Calculated properties

formula & symmetry & theory & Eg (r2SCAN, no SOC) [eV] \\
\hline
K2LiScP2 & No. 72 & DFT (r2SCAN) & 1.59 \\
K3LaY2Te6 & No. 12 & DFT (r2SCAN) & 1.75 \\